Simulation summary

At the vdW-DF-C09 level, Sn3Au3CuIn2 (space group P3m1, #156) (remark: doubtful) shows an electronic density of states near the Fermi level (within about 0.2 eV) of 0.302 states/eV per atom.

According to DFT (PBEsol), InFe2Y2 (space group Cmmm, #65) ((010) plane strained biaxially by -0.8%) has an electronic density of states near the Fermi level (within about 0.2 eV) of 0.965 states/eV per atom, a strain energy of 1.282 meV/atom and an average of the two in-plane principal stresses (tension taken as positive) of -1.232 GPa.